Calculations on Ti3Mo3Ge2Si (P-62m) (-2% uniaxial strain along [0001]) with mBEEF yield a N(E) within ~0.2 eV of EF of 0.692 states/eV per atom, a strain-induced change in total energy of 4.792 meV per atom and a σ (uniaxial, tension positive) of -5.293 GPa. Calculations on orthorhombic TaNb4Mo (Cmmm, No. 65) (uniaxial [100] strain of +2%) with DFT-r2SCAN yield a N(E) within ~0.2 eV of EF of 1.169 states/eV per atom, a strain-induced change in total energy of 4.050 meV per atom and a σ (uniaxial, tension positive) of 3.730 GPa. Calculations on hexagonal LuCuSi (P63/mmc, No. 194) with r2SCAN+SOC yield a N(E) within ~0.2 eV of EF of 0.345 states/eV per atom. Calculations on rhombohedral Ta2PtCu3 (R-3m, No. 166) with DFT-HSE06 yield a N(E) within ~0.2 eV of EF of 0.565 states/eV per atom. With LDA+SOC, we obtain for Y2AuPd (Fm-3m) a N(E) within ~0.2 eV of EF of 0.716 states/eV per atom and a mean magnitude of the group velocity on the Fermi surface of 5.010 10⁵ m/s. Calculations on Sn2Pb3Si3 (R3m) with revTPSS yield a N(E) within ~0.2 eV of EF of 0.430 states/eV per atom. Calculations on tetragonal Ti3Mo2Rh (P4/mmm, No. 123) with DFT-r2SCAN yield a N(E) within ~0.2 eV of EF of 0.936 states/eV per atom, an orientationally averaged unscreened plasma frequency of 5.578 eV, an ωp (basal plane) of 6.187 eV, a Drude ħω_p (c-axis component) of 4.099 eV, a direction-averaged resistivity scaling figure of merit (ρ0λ) of 7.482 10⁻¹⁶ Ω m² and a (ρλ)_ab of 6.023 10⁻¹⁶ Ω m². With DFT-HSE06, we obtain for orthorhombic ordered ScGa0.5Al0.5 (Pmma, No. 51) a N(E) within ~0.2 eV of EF of 0.342 states/eV per atom. Calculations on rhombohedral CaNi3 (R-3m, No. 166) with OFR2 yield a N(E) within ~0.2 eV of EF of 0.952 states/eV per atom and a mean magnitude of the group velocity on the Fermi surface of 2.835 10⁵ m/s. With DFT-HSE06, we obtain for cubic ZrPdAuSn (F-43m, No. 216) (constrained to the ZrPdCuSn lattice) a N(E) within ~0.2 eV of EF of 0.276 states/eV per atom. Calculations on monoclinic ordered ScAl0.25Ga0.75 (Cm, No. 8) (at 5 gigapascals) with DFT (LDA) yield a N(E) within ~0.2 eV of EF of 1.014 states/eV per atom. With DFT-HSE06, we obtain for tetragonal WMo2 (P4/nmm, No. 129) (remark: doubtful) a N(E) within ~0.2 eV of EF of 0.448 states/eV per atom. With DFT-PBEsol, we obtain for BaRh2Sn (R-3m) (+1.5% uniaxial strain along [0001], other dimensions held) a N(E) within ~0.2 eV of EF of 0.714 states/eV per atom, a mean magnitude of the group velocity on the Fermi surface of 4.324 10⁵ m/s, a strain-induced change in total energy of 1.451 meV per atom and a σ (uniaxial, tension positive) of 1.254 GPa. With DFT-r2SCAN, we obtain for Ti3In (Pmmn) a N(E) within ~0.2 eV of EF of 0.818 states/eV per atom and a relative energy vs. the Pm-3m polymorph of -17.86 meV per atom. With WC, we obtain for ZrRuAuZn (Pmmm) (on the lattice of ZrRuRhZn) a N(E) within ~0.2 eV of EF of 0.775 states/eV per atom and a mean magnitude of the group velocity on the Fermi surface of 3.275 10⁵ m/s. Calculations on monoclinic TaRe3 (P2/m, No. 10) with DFT-PBEsol yield a N(E) within ~0.2 eV of EF of 0.873 states/eV per atom, a mean magnitude of the group velocity on the Fermi surface of 5.138 10⁵ m/s, a Voigt–Reuss–Hill shear modulus of 127.7 GPa, an aggregate Young's modulus Y (VRH) of 340.1 GPa, an orientationally averaged unscreened plasma frequency of 7.575 eV and a direction-averaged resistivity scaling figure of merit (ρ0λ) of 5.707 10⁻¹⁶ Ω m². Calculations on IrPt2Al2 (P-3m1) (at 5 GPa) with WC yield a N(E) within ~0.2 eV of EF of 0.235 states/eV per atom. With r2SCAN+SOC, we obtain for monoclinic AuGeAs2 (C2/m, No. 12) (+2% equibiaxial strain in (100)) a N(E) within ~0.2 eV of EF of 0.293 states/eV per atom, a mean magnitude of the group velocity on the Fermi surface of 9.129 10⁵ m/s, a strain-induced change in total energy of 7.531 meV per atom and an avg. in-plane stress (+ = tension) of 2.854 GPa. Calculations on SnGe2 (P-3m1) (-1% biaxial strain in the (0001) plane) with BEEF-vdW yield a N(E) within ~0.2 eV of EF of 0.071 states/eV per atom, a strain-induced change in total energy of 2.143 meV per atom and an avg. in-plane stress (+ = tension) of -1.098 GPa. With vdW-DF2, we obtain for L12 Fe3Ga (-2% equibiaxial strain in (001)) a N(E) within ~0.2 eV of EF of 0.557 states/eV per atom, a mean magnitude of the group velocity on the Fermi surface of 2.669 10⁵ m/s, an electron spin polarization in an energy window around EF of -32.92 %, a maximum atom-resolved spin moment of 2.377 μ_B, a strain-induced change in total energy of 3.795 meV per atom and an avg. in-plane stress (+ = tension) of -2.599 GPa. Experiment gives unstrained Fe3Ga (Fm-3m) an ordered moment of 1.5 μB (for Fe, 298 K, site A). Calculations on LaSrMg4 (F-43m) with SCAN yield a N(E) within ~0.2 eV of EF of 0.684 states/eV per atom. Calculations on trigonal La3TeS2 (P-3m1, No. 164) with DFT-r2SCAN yield a N(E) within ~0.2 eV of EF of 0.577 states/eV per atom, an orientationally averaged unscreened plasma frequency of 3.625 eV, an ωp (basal plane) of 3.600 eV, a Drude ħω_p (c-axis component) of 3.675 eV, a direction-averaged resistivity scaling figure of merit (ρ0λ) of 20.11 10⁻¹⁶ Ω m² and a (ρλ)_ab of 20.17 10⁻¹⁶ Ω m². Calculations on tetragonal TiIr2Au (P4/mmm, No. 123) with DFT-r2SCAN yield a N(E) within ~0.2 eV of EF of 0.657 states/eV per atom, a mean magnitude of the group velocity on the Fermi surface of 3.697 10⁵ m/s, an orientationally averaged unscreened plasma frequency of 4.505 eV, an ωp (basal plane) of 4.674 eV, a Drude ħω_p (c-axis component) of 4.146 eV and a direction-averaged resistivity scaling figure of merit (ρ0λ) of 10.74 10⁻¹⁶ Ω m². Calculations on tetragonal TiCo2Al2 (I4/mmm, No. 139) with DFT (LDA) yield a N(E) within ~0.2 eV of EF of 0.790 states/eV per atom, an electron spin polarization in an energy window around EF of -16.85 % and a maximum atom-resolved spin moment of 1.271 μ_B.